a free-standing (100) film of 12 cation layers cut from rock salt (Fm-3m) AlN, bare by r²SCAN+rVV10 (remark: not checked against measurements) => out-of-plane distance between metal-ion layers 1 and 2, numbered from each free surface and averaged over the two 1.980 Å, out-of-plane distance between metal-ion layers 2 and 3, numbered from each free surface and averaged over the two 2.024 Å, out-of-plane distance between metal-ion layers 3 and 4, numbered from each free surface and averaged over the two 2.014 Å, out-of-plane distance between metal-ion layers 4 and 5, numbered from each free surface and averaged over the two 2.016 Å, out-of-plane distance between metal-ion layers 5 and 6, numbered from each free surface and averaged over the two 2.016 Å, out-of-plane distance between metal-ion layers 6 and 7, numbered from each free surface and averaged over the two 2.016 Å
formation of the [Au(OH)4]⁻ anion by H⁺ release from aqueous [Au(OH)3(H2O)] by r²SCAN-D4/SMD//B3LYP-D4 with no outer waters and a literature proton hydration energy (remark: the same calculation in ωB97M-V/SMD missed its lab check; the method's mean absolute error on like measurements is 4.0 log units) => pKa value at 25 °C 2.5
layered hexagonal (held flat) GaN with O on 6.25% of the anion sites and compensating vacancies on 2.08% of the cation sites, stress-free, Ga47N45O3 cell by r2SCAN (remark: not checked against measurements) => a 3.305 Å, lattice parameter c 4.716 Å
isolated slab of 3 cation layers cut parallel to the (001) plane of β-Ga2O3 (space group C2/m), Miller indices referred to a 12.2 × 3.0 × 5.8 Å cell, clean surface by one-shot HSE06 on r²SCAN+rVV10 orbitals and geometries (remark: this method missed its lab check; it may have no barrier to the lower form; only metastable; the k-mesh can miss a band edge) => bulk-referenced ionization potential on the side with the higher vacuum level 9.15 eV, ionization energy from the bulk VBM at the surface with the lower vacuum level 9.05 eV
bare m-HfO2(001) surface, etch step (*F)3(*O)2(*OH)HfF → the surface without it + HfF4(g) (HfF4 leaving; once the site has reacted with 4 HF), in-plane supercell area: 1.06 nm2 by r²SCAN+rVV10 (remark: the surface is metastable, as it has a lower form) => ZPE correction to ΔEr to the separated products -0.06 eV
gaseous RhBr3, name: rhodium tribromide by ωB97M-V without VV10//ωB97X-D3(BJ) (remark: not checked against measurements; a ground state's spin is unsure) => orientationally averaged static electronic polarizability 15.9 Å3
reaction V(CF3)Cl3(g) + e⁻ → V(CF3)Cl2⁻(g) + Cl(g) by ωB97M-V//ωB97X-D3(BJ) (remark: not checked against measurements; far from the other functionals) => thermochemical threshold Eth(0 K) -0.11 eV
(2×2) oxygen-covered Ru(0001) surface (¼ ML in threefold hcp sites), reaction aniline → NHPh* + H* (by N-H scission, with the H going to the surface's O), surface cell area 1.01 nm², p = 10 Pa by transition-state theory on r²SCAN+rVV10 (remark: this method missed its lab check on sticking probabilities; the product can fall back, so it assumes a further step that takes 1 s; the saddle may be that of another motion; with estimated vibrations) => log10 of the net turnover frequency in s⁻¹ at 150 °C, neglecting competing reactions -7.6, log10 of the net turnover frequency in s⁻¹ at 250 °C, neglecting competing reactions -6.2, log10 of the net turnover frequency in s⁻¹ at 350 °C, neglecting competing reactions -5.7, log10 of the net turnover frequency in s⁻¹ at 450 °C, neglecting competing reactions -6.7
amorphous form of In2O3, O atom (bonded to 4 In; 3.19 Å from the defect) at an O vacancy (charge 0; the missing O was bonded to 4 In; nearest metals In at 1.8 Å, In at 2.2 Å, In at 2.9 Å, In at 3.0 Å and In at 3.1 Å) by HSE06 on r²SCAN geometries (remark: such values missed their lab check; a learned potential made the glass; it may ionize in a larger cell; includes a lasting rearrangement of the glass; the sign means little, as η is near 1) => C_Q (e²qQ/h) of ¹⁷O -2.02 MHz
bare Si(100), with buckled dimers (p(2×2)), one impact of a neutral 75 eV Ar atom, incident along the normal, aimed at a point 0.1 Å from the highest Si atom, on a line that passes 0.10 Å from Si at the top and 1.82 Å from Si 1.4 Å below the top, slab at 0 K, at the moment of the greatest force on the projectile by r²SCAN+rVV10 on r²SCAN geometries (remark: not checked against measurements; one trajectory, not a mean) => E_pot − E_pot(slab at rest, projectile at ∞) 29.57 eV
CrO3Cl2²⁻ (aq), five-coordinate TBP, S = 0 by ωB97M-V/SMD//B3LYP-D4 with no outer waters => IAO partial charge of Cr 1.31 e, IAO charge per coordinated Cl (avg.) -0.69 e, ⟨q_IAO(O_oxo)⟩ -0.65 e
pair of neutral W and Hg atoms in vacuum, lowest electronic state found, relative to the separated-atom limit by scalar-relativistic Hartree-Fock (remark: not checked against measurements) => two-body interaction energy at 1 Å separation 331.1 eV, two-body interaction energy at 1.1 Å separation 210.0 eV
AlB2-type niobium diboride [P6/mmm], relaxed using the r2SCAN functional by r2SCAN => Sharvin conductance per unit area through the (0001) plane 1.26 ×10¹⁵ S/m², Sharvin conductance per unit area through the (10-10) plane 1.24 ×10¹⁵ S/m², Sharvin conductance per unit area through the (11-20) plane 1.25 ×10¹⁵ S/m², Sharvin conductance per unit area through the (10-11) plane 1.24 ×10¹⁵ S/m²
a-Al2O3 (7.2 OH/nm²), reaction O-[C4H12NSi]* + AlMe2(OiPr) → O-AlMe(OiPr)* + [C4H12NSi]Me (AlMe2(OiPr) = isopropoxodimethylaluminium) at a full inhibitor layer of bis(dimethylamino)dimethylsilane (bound by SiMe2(NMe2)2 + H* → SiC4H12N* + C2H7N; 1.8 per nm²), 1.11 nm² periodic slab model by HSE06-D3(BJ)//r²SCAN+rVV10 (remark: not checked against measurements; one patch of a glass that a learned potential made; the slab has a lower form) => apparent barrier (transition state vs. separated reactants) 0.73 eV, energy barrier with respect to the adsorbed state 2.65 eV, ΔE_rxn (separated reactants → adsorbed products) -1.17 eV, energy of the separated products relative to the separated reactants 0.15 eV
addition WO2Cl2(g) + SiH4(g) → WO(SiH3)(OH)Cl2(g) by transition-state theory with Eckart tunneling on PW6B95-D3(BJ)//ωB97X-D3(BJ) (remark: not checked against measurements; may be far slower at low pressure) => log10 k at 100 °C (high-pressure limit, k in cm³ molecule⁻¹ s⁻¹) -34.9, log10 k at 200 °C (high-pressure limit, k in cm³ molecule⁻¹ s⁻¹) -30.4, log10 k at 300 °C (high-pressure limit, k in cm³ molecule⁻¹ s⁻¹) -27.4, log10 k at 400 °C (high-pressure limit, k in cm³ molecule⁻¹ s⁻¹) -25.2
*SiHBr → *SiH + *Br over Mo(111) by harmonic transition-state theory on optB88-vdW//rev-vdW-DF2 (remark: the same calculation in rev-vdW-DF2 missed its lab check on barriers; no saddle, as the path falls straight to the products; a reactant or product has no intact minimum; further bonds break past the saddle) => log10 of the reverse reaction rate per site in s⁻¹ at unit coverages and 300 °C -6.0
gas-phase reaction HfCp2Me2 + HF → HfCp2MeF + CH4 by ωB97M(2)//PBE0-D3(BJ) => reaction enthalpy change, ΔH_rxn (298 K) -211.1 kJ/mol
SiH3N(CH3)2/TiSi(210) adsorption system (Si-terminated surface, crystal axes chosen so that b < c < a) by rev-vdW-DF2 (remark: this method missed its lab check) => ΔE_ads (negative for stable adsorption) -1.65 eV, formation energy relative to CH4(g), NH3(g), SiH4(g) and H2(g) -0.03 eV
tetragonal (P42/nmc) ZrO2 with Ga on 12.5% of the cation sites and compensating vacancies on 3.12% of the O sites, clamped to the polar phase's (111) plane at +2% biaxial strain, in its own lowest orientation, one quasi-random Zr28Ga4O62 cell by PBEsol (remark: not checked against measurements; the tetragonal cell is distorted, and is tetragonal only on average) => mean optical dielectric constant 5.32
zinc-blende Si0.5Ge0.5 [F-43m], C at an interstitial site (C_i), ordered alloy, lowest-energy configuration for each charge state by HSE06 (remark: not checked against measurements) => ΔV_rel (q = +1, EF = EV) 10.8 Å3, relaxation volume ΔV_rel of the +1 charge state, Fermi energy at the conduction band edge 8.0 Å3, lower bound over defect orientations of the formation energy change per unit tensile biaxial strain in the (001) plane, charge +1, Fermi level at VBM -150 meV/%, largest (most positive) strain derivative of the formation energy among defect orientations, (001) biaxial tension, charge state +1, Fermi level at the valence band maximum 78 meV/%, strain derivative of the defect formation energy for uniaxial stress along [110] (tensile strain positive), charge state +1, EF at the VBM, minimum over defect orientations -72 meV/%, upper limit over orientations of the formation energy vs. tensile strain slope, uniaxial stress along [110], charge +1, Fermi energy at the valence band edge 95 meV/%
Ir(C2H5)(CO)3_ads on iridium (111) by rev-vdW-DF2 (remark: a ligand is bound by another atom than usual; some starts fell apart, so it may be short-lived) => net charge of the adsorbed species by Bader analysis -0.48 e, ΔWF on adsorption, 1.03 nm² per adsorbate -0.36 eV, highest-frequency harmonic mode of the adsorbate 3027 cm⁻¹
the reaction Ti(C2H5)Br3* → Ti(C2H4)Br3* + H* on Al-terminated Al3Ti(110) by RPBE//rev-vdW-DF2 => energy barrier for the surface reaction from the adsorbed initial state 1.63 eV
zb-Al0.67Sc0.33N:B with B on 12.5% of cation sites, fully relaxed Al26Sc16B6N48 supercell, one special quasi-random structure by LDA (remark: not checked against measurements) => energy above the wurtzite phase 133.3 meV per formula unit
gas-phase dissociation GaMe3⁻ → GaMe2 + CH3⁻ by ωB97M-V//ωB97X-D3(BJ) (remark: not checked against measurements; the ion is at best metastable) => energy of dissociation at 0 K 2.98 eV